Compound  Space group  System  Method  Remark  Result  experiment
AlGaSe3  Cc, monoclinic  -  WC  -  directionally averaged hole effective mass (harmonic mean) 1.173 mₑ  -
In2MgZnSi2N6  P1  2 + 2 superlattice  DFT (PBEsol)  doubtful  directionally averaged hole effective mass (harmonic mean) 2.091 mₑ  -
Ta2CuLiO6  R-3, rhombohedral  (2,2) superlattice  DFT (PBEsol)  -  directionally averaged hole effective mass (harmonic mean) 2.306 mₑ; Hill shear modulus 74.07 GPa; E_VRH 196.9 GPa; ν_VRH 0.329; longitudinal wave speed cL in a polycrystal 5.972 km s⁻¹; transverse wave speed cT in a polycrystalline solid 3.012 km s⁻¹  -
Tl2TeCl6  Fm-3m, cubic  -  DFT (r2SCAN)  -  directionally averaged hole effective mass (harmonic mean) 2.857 mₑ  -
SnZrGeSiO8  Pm, monoclinic  (1,1) superlattice  revPBE  -  directionally averaged hole effective mass (harmonic mean) 1.757 mₑ  -
GaN  P63/mmc, hexagonal  -  GLLB-SC  -  directionally averaged hole effective mass (harmonic mean) 0.478 mₑ  GaN (hexagonal, P63mc): hole mass = 0.6 m_e (298 K)
AgNaCl2  P4/mmm, tetragonal  (1,1) superlattice  DFT-LDA  -  directionally averaged hole effective mass (harmonic mean) 0.663 mₑ  -
Ge2N2O  Cmc21, orthorhombic  -  DFT (PBE)  -  directionally averaged hole effective mass (harmonic mean) 1.675 mₑ  -
HfSn3Se4S4  R3m  1 + 1 superlattice  DFT (r2SCAN)  -  directionally averaged hole effective mass (harmonic mean) 0.515 mₑ  -
GeS2  Ibam, orthorhombic  -  r2SCAN+D3(BJ)  -  directionally averaged hole effective mass (harmonic mean) 1.867 mₑ  -
Sn2Cs2IBr4Cl  P4/mmm, tetragonal  (1,1) superlattice  MS2  -  directionally averaged hole effective mass (harmonic mean) 0.063 mₑ  -
CsLuSe2  R-3m  -  DFT (PBEsol)  -  directionally averaged hole effective mass (harmonic mean) 0.374 mₑ  -
SnCaF2I2  P4mm, tetragonal  -  DFT-LDA  -  directionally averaged hole effective mass (harmonic mean) 0.811 mₑ; Hill shear modulus 18.55 GPa; E_VRH 46.93 GPa; elastic constant C11 83.16 GPa; elastic constant C12 23.84 GPa; elastic constant C13 23.88 GPa  -
ScAlB2N4  P3m1  3 + 3 superlattice  DFT (PBE)  -  directionally averaged hole effective mass (harmonic mean) 1.038 mₑ  -
Ga3Al3P2As2Sb2  Pc, monoclinic  (2,2) superlattice  DFT (PBEsol)  -  directionally averaged hole effective mass (harmonic mean) 0.169 mₑ  -
MgAgAs-type PtTiGe  -  -  DFT-LDA  -  directionally averaged hole effective mass (harmonic mean) 0.633 mₑ  -